Ag3W (Fm-3m) by EAM (force field) (remark: doubtful: the cell and its end members may not have kept one structure) => mixing enthalpy (reference states: W and Ag, both in space group Im-3m) 570.7 meV per atom